Task: estimate the r²SCAN result for O vacancy close to the Si(001)/Si4O5N2 interface (0.3 Å into the amorphous Si4O5N2 from interface 1, total charge +1, reaction: Si-H-Si → Si-Si + H on a nearby anion) (remark: one path at one site in one model; an end point may not be fully relaxed; more than one step, with one saddle converged; the products have a lower arrangement; not checked against measurements).
Answer: activation energy of the reverse reaction 0.40 eV

Q: What does B2GP-PLYP-D3(BJ)//ωB97X-D3(BJ) give for gaseous SnMe3(NHMe) (name: trimethyl(methylamido)tin) (remark: not checked against measurements; the ion is at best metastable)?
A: The adiabatic electron affinity Eea is -0.58 eV and the first VDE of the corresponding monoanion is 0.76 eV.

Q: What does r2SCAN+rVV10//rev-vdW-DF2 give for NH2 adsorbed on Ru(0001) already carrying 5.9 NH adsorbates per square nanometre (surface cell area 1.02 nm²) (remark: the same calculation in rev-vdW-DF2 missed its lab check on clean surfaces; the layer rearranges into a lower form than its reference)?
A: The formation energy referenced to gas-phase NH3 and H2 is -0.63 eV and the ΔE_ads relative to the clean surface (positive = weaker adsorption) is 0.18 eV.

Task: estimate the r2SCAN-D4//PBE0-D3(BJ) result for the gas-phase reaction AlMe2(OSiH3) → AlMe2 + OSiH3 (remark: not checked against measurements).
Answer: BDE at 298 K 545.6 kJ mol⁻¹

Q: What does r2SCAN+rVV10 give for ZrO2 (polar orthorhombic Pca2₁) doped with Y on 6.25% of the cation sublattice and charge-balanced by vacancies on 1.56% of O sites (Zr30Y2O63 SQS (one configuration), (001) film, in-plane strain -3% biaxial, single domain, long axis labelled 1, polarization axis labelled 3 with its sense taken from the fluorite parent) (remark: not checked against measurements)?
A: The e31 is -0.16 C/m2, the e32 is -2.24 C/m2, the e15 is 0.10 C/m2 and the e24 is 0.89 C/m2.

Q: What does DD-PBE0 on HSE06 geometries give for Se on O's site in InGaZnO4 (P2/m) (Ga and Zn ordered in rows, charge +1, spin 1/2, on the O site with 2 Ga and 2 Zn at a mean 2.03 Å, about Cs symmetry, nucleus: Ga with 3 O at 1.81 to 1.88 Å and 1 Se at 2.33 Å, 2.33 Å from the atom with the most spin, mean of 2 alike) (remark: this charge is never the stable one)?
A: The net spin within the atom's Voronoi cell is -0.004 electrons.

Q: What does RPBE//rev-vdW-DF2 give for CH3CH2CHCH2* on Ir(111) (remark: the same calculation in rev-vdW-DF2 missed its lab check)?
A: The adsorbate binding energy (negative = attractive) is -0.35 eV and the formation energy referenced to gas-phase CH4 and H2 is 3.48 eV.

Task: estimate the r2SCAN+rVV10 result for the reaction O-[C3H9Si]* + Ta(NMe2)5 → O-Ta(NMe2)4* + [C3H9Si]NMe2 (Ta(NMe2)5 = pentakis(dimethylamido)tantalum) at a full inhibitor layer of (dimethylamino)trimethylsilane (bound by SiMe3(NMe2) + H* → SiC3H9* + C2H7N; 0.7 per nm²) on amorphous SiO2 with a methylated surface, used as a model of SiOCH, having 2.8 Si-CH3 and 1.4 OH per square nanometer (1.45 nm² supercell) (remark: not checked against measurements; a higher saddle may lie on the way; from a constrained structure, not a true saddle; one patch of a glass that a learned potential made; the slab may have a lower form).
Answer: ΔE‡ relative to the separated reactants 1.84 eV and activation energy Ea referenced to the adsorbed state 2.64 eV

Q: What does HSE06 give for substitutional Mo on the Dy site in dysprosium(III) oxide (Ia-3) (lattice site of multiplicity 8 and Wyckoff letter a, bonded to 6 O, bond lengths averaging 2.28 Å) (remark: less sure for a partly filled d or f shell; the host's gap may be too narrow)?
A: The (3+/2+) CTL above the VBM is 1.85 eV, the (3+/2+) CTL below the CBM is 3.62 eV, the (2+/+) CTL above the VBM is 2.62 eV, the (2+/+) CTL below the CBM is 2.85 eV, the (+/0) CTL above the VBM is 3.28 eV and the (+/0) CTL below the CBM is 2.19 eV.

Q: What does rev-vdW-DF2//r2SCAN+rVV10 give for benzaldehyde adsorbed on bare monoclinic WO3(001) (coverage 0.92 per nm², intact)?
A: The electronic adsorption energy ΔE_ads, exothermic negative is -1.20 eV.

Task: estimate the HSE06 on r2SCAN geometries result for an extra Bi atom in organosilicate glass (SiCOH) with CH2 as a quarter of its bridges (charge +2, Fermi level at mid-gap, mean over cells' lowest sites) (remark: not checked against measurements; the glass is a bond-switching model).
Answer: E_sol vs. isolated Bi atom 2.93 eV

Task: estimate the HSE06-D3(BJ)//r2SCAN+rVV10 result for the etch step HCl(g) → Cl (on 1 Ga) + H (on 1 As) (HCl splitting its H-Cl bond, starting over Ga and As) on bare GaAs(110) (1.35 nm² cell) (remark: not checked against measurements; a barrierless path may exist; a lower path may exist).
Answer: forward barrier from the adsorbed state 0.45 eV, saddle-point energy relative to the separated-reactant asymptote 0.08 eV, activation energy of the reverse reaction 1.42 eV and overall reaction barrier, taken as the greatest climb from any state to one after it 0.45 eV

Task: estimate the r2SCAN with spin–orbit coupling + Boltzmann transport with a constant mean free path result for cubic Laves phase Al2Y (DFT-r2SCAN optimised crystal structure) (remark: not checked against measurements).
Answer: three-axis average of the transverse orbital MR at a field-mean free path product of 100 T nm 2.0 %, three-axis average of the transverse orbital MR at a field-mean free path product of 1000 T nm 50 %, three-axis-averaged longitudinal orbital magnetoresistance at Bλ = 100 T·nm 1.2 % and three-axis-averaged longitudinal orbital magnetoresistance at Bλ = 1000 T·nm 20 %

Task: estimate the RPBE//r2SCAN+rVV10 result for the reaction 1/2 H2(g) → H(surface) on initially bare NiAl(110), after adsorbing 1.1 H per nm² (0.92 nm² cell) (remark: r2SCAN+rVV10 missed its lab check).
Answer: avg. reaction energy, zero to current coverage -0.17 eV

Q: What does r2SCAN+rVV10 give for polar orthorhombic (Pca21) HfO2 ((001) layer biaxially strained by -3%)?
A: The volume per cation site is 31.78 Å3, the ⟨δ_polar⟩ of the anions from fluorite sites is 0.308 Å and the mean biaxial stress (tension positive) is -16.5 GPa.

Q: What does LC-ωPBE-D3(BJ)/SMD//B3LYP-D4 give for the aqueous cleavage of the Si-N bond of SiCl(OH)2-NHSiH3 (a cluster model of nitride with leftover Cl) by water (helped by H3PO4) (plus 3 explicit H2O, etchant conc. 1 M, proceeding associatively) (remark: this method missed its lab check; the change with temperature is unreliable; ωB97M-V's Si-N barriers are far below those from measured etch rates)?
A: The log10 of the per-bond transition state theory rate in s⁻¹ at 80 °C in 1 M etchant is 4.0 and the log10 of the per-bond transition state theory rate in s⁻¹ at 160 °C in 1 M etchant is 3.7.

Task: estimate the B3LYP-D4/C-PCM result for the Si-N bond-breaking reaction in wet etching of silicon nitride by aqueous F⁻ (cluster model Si(NH2)3-NHSi(NH2)3) (plus 3 explicit H2O, etchant conc. 1 M, proceeding associatively) (remark: this method missed its lab check; ωB97M-V's Si-N barriers are far below those from measured etch rates).
Answer: G(top) − G(bottom) at 25 °C for the two points that set the ωB97M-V barrier 87.8 kJ mol⁻¹

Task: estimate the transition-state theory on r2SCAN+rVV10 result for the reaction O-H* + Ru(C6H6)(chd) → O-Ru(C6H6)(chd·H)* (Ru(C6H6)(chd) = (benzene)(1,3-cyclohexadiene)ruthenium) on amorphous TiO2 with 4.1 OH/nm² (1.46 nm² supercell, gas pressure 10 Pa) (remark: this method missed its lab check on sticking probabilities; a lower path may exist; one patch of a glass that a learned potential made; the product can fall back, so it assumes a further step that takes 1 s).
Answer: log10 of net reaction events per site per second at 150 °C, disregarding competing reactions 0.4, log10 of net reaction events per site per second at 250 °C, disregarding competing reactions -2.7, log10 of net reaction events per site per second at 350 °C, disregarding competing reactions -4.8 and log10 of net reaction events per site per second at 450 °C, disregarding competing reactions -6.2

Task: estimate the optB88-vdW//rev-vdW-DF2 result for loss of one Cl atom from adsorbed SiBrCl3 to the surface, forming SiBrCl2* and Cl*, on Si-terminated TaSi2(10-12) (remark: not checked against measurements).
Answer: energy of reaction with all species adsorbed separately -1.05 eV

Task: estimate the HSE06 result for As on a lattice site neighboring Zn on a lattice site in silicon (charge 0, spin 1/2, about Cs symmetry, nucleus: Si with 4 Si at 2.36 to 2.37 Å, 2.36 Å from the atom with the most spin, mean of 2 alike) (remark: the isotropic part lacks core polarization).
Answer: ²⁹Si HFC Axx (principal value of smallest magnitude) -3.05 MHz, ²⁹Si principal hyperfine coupling constant (intermediate in magnitude) -4.12 MHz and largest-magnitude principal component of A(²⁹Si) -19.6 MHz

Task: estimate the GGA-PBEsol result for La- and W-codoped o-HfO2 (Pca2₁), La at 12.5% and W at 6.25% of the cation sublattice (mechanically free, single SQS configuration Hf26La4W2O64, uniform polarization flip, spacer layers turn polar and polar layers turn into spacers) (remark: the same calculation in r2SCAN+rVV10 missed its lab check; another path to the same state is lower; real films switch at far lower fields).
Answer: Ec,int from the path's maximum slope, forward direction 10.9 MV/cm and intrinsic coercive field from the maximum slope of the switching path, backward 7.2 MV/cm

Q: What does r²SCAN give for an O atom (bonded to 2 In and 2 Zn; 3.50 Å from the defect) at an O vacancy (charge +2; the missing O was bonded to 2 In and 2 Zn; nearest metals Zn at 2.3 Å, In at 2.4 Å, Zn at 2.5 Å, In at 2.6 Å and Zn at 3.0 Å) in amorphous oxide with a metal composition of In:Ga:Zn = 5:1:6 (remark: not checked against measurements; a learned potential made the glass; without the cell's charged background, about 0.2 eV higher per unit of positive charge; with the core hole its sign may differ)?
A: The O 1s XPS binding energy shift (initial-state approximation) referenced to the mean of all O sites in the defect-free film is 0.37 eV and the initial-state ΔBE(O 1s) vs. the same atom without the defect is 0.21 eV.

Task: estimate the PBE0-D3(BJ) result for gaseous CoCp(cod) (cod: 1,5-cyclooctadiene).
Answer: dipole moment μ 0.09 D, E(HOMO) -5.48 eV, calculated HOMO-LUMO separation 5.13 eV, zero-point vibrational correction 704.6 kJ mol⁻¹, standard entropy S° at 298 K 450 J/(mol K) and wavenumber of the strongest IR-active mode in the harmonic approximation 3005 cm-1

Q: What does r²SCAN give for a free-standing [111] NW (diameter 0.49 nm) of niobium metal (Im-3m) (3-atom repeat unit)?
A: The fractional coordination loss 1 − ⟨Z⟩/Z_bulk of the ideal cut (neighbors within 3.45 Å) is 57 % and the ratio of undercoordinated to total atoms Nuc/N_tot for the ideal bulk truncation is 100 %.